DFT results

According to DFT-r2SCAN, MnCuPt6 in I4/mmm has a D(E) averaged from about 0.4 eV below to about 0.4 eV above E_F of 0.812 states/eV per atom and a max. atomic spin moment m_s of 4.025 μB.